SrSbO2Cl (010) surface in P21/m, #11, 6.2 Å thick layer
functional: HSE06 hybrid DFT
IP: 5.97 eV

MgZn4Se5 in I-4
functional: PET-OMat-S (machine-learned potential)
lowest optical phonon frequency at Γ (imaginary shown as negative): 72.39 cm^-1

Cr2AlC in R3m, (11-20) surface, 5.6 Å film
functional: DFT (PBEsol)
DOS within ~0.2 eV of EF: 0.841 states/eV per atom
spin polarisation of the electronic states near the Fermi level: 35.39 %
maximum spin magnetic moment on a single atom: 1.826 μB

nickel phosphide Ni3P, film, in (001) orientation,, film thickness ~10 Å
functional: HSE06 hybrid DFT
DOS within ~0.2 eV of EF: 0.375 states/eV per atom

intermetallic Y3Pd4Ga4 in C2/m, #12, Cd-for-Ga substitution, sublattice concentration 1/12
functional: r2SCAN meta-GGA
substitution energy E_sub: 0.84 eV

intermetallic TaWCo9Cu in R3m, #160, Ti-for-Ta substitution, sublattice concentration 1/4
functional: SevenNet-l3i5 (machine-learned potential)
substitution energy E_sub: -0.17 eV

Y6Co3PdAu2C3 in C2/m, #12
functional: PET-OMat-S (machine-learned potential)
K0: 112 GPa

silver tin selenide Ag5SnSe6 in C2/m, #12, (010) surface plane, 5.8 Å thick layer
functional: DFT-LDA
computed electronic band gap: 0.00 eV